DFT results

Compound, System, Method, Remark, "Dopant segregation energy referenced to the mid-film site, negative when segregation is favored [eV per Sr]"
M-phase (P21/c) ZrO2 (-111) film with 6 layers of metal ions and vacuum on both sides, "H2O coverage of 2 per face, 1 Sr in place of Zr and 1 missing O per 44 Å² cell, dopants in the second cation plane from the surface", PBEsol on r2SCAN+rVV10 geometries, the same calculation in r2SCAN+rVV10 missed its lab check, -0.249